First-principles data

According to r2SCAN+rVV10, an (010)-oriented 180° domain boundary in polar orthorhombic ZrO2, space group Pca2_1 (with the tetragonal pattern reversed and the polar layers shifted by half a cell, at -3% biaxial strain across the polar axis) has a mean bond length of Zr (inside a domain) of 2.135 Å, a mean bond length of Zr (at the wall) of 2.171 Å and a mean bond length of Zr (at the moving wall's transition state) of 2.171 Å.
According to r2SCAN+rVV10, brookite TiO2 with 4 Ti replaced by Zr in a cell of 8 formula units (one quasi-random cell, stress-free, space group P1) (remark: not checked against measurements; the brookite cell is partly reconstructed; the brookite cell's phonons weren't tested) has a mean bond length of Zr of 2.112 Å, an effective coordination number of Zr of 6.3, a mean bond length of Ti of 1.947 Å and an effective coordination number of Ti of 5.5.